| Compound | Symmetry | System | Method | Remark | Result |
|---|---|---|---|---|---|
| AlO6Sc3 | P-3m1 | - | LDA | - | computed minimum direct band gap 3.188 eV |
| CuLaSb | P63/mmc | - | MACE-MPA-0 (machine-learned potential) | without LO-TO splitting | highest Γ-point phonon frequency 188 cm⁻¹ |
| Al7AsN2P4 | R3m | - | PBEsol | - | formation energy -0.52 eV atom⁻¹ |
| AlCo2Ni | P4/mmm | at 6 GPa | r²SCAN | - | V/N 10.9 Å³/atom |